Simulation summary

Within transition-state theory on r²SCAN+rVV10 (no better than guessing on published processes), the initial uptake of HfCl4 after the inhibitor 3-hexyne (100 Pa; a layer with a one-molecule gap in each cell wherever it stays) on bare TiN(100) vs. amorphous SiO2 (4.1 OH nm⁻²) (precursor gas at 10 Pa) (remark: this method missed its lab check on sticking probabilities; first steps on ideal surfaces, not a film's selectivity; one patch of a glass that a learned potential made; the limits are for a further step that takes 1 s or no time; the slab has a lower form; this approach missed its lab check on selectivity; uptake on TiN(100) may be too high) is found to have a log₁₀ of uptake rate on TiN(100) over SiO2 (lower limit, 350 °C) of -7.7 and an upper limit of the base-10 logarithm of the uptake rate on TiN(100) relative to SiO2 at 350 °C of 0.0.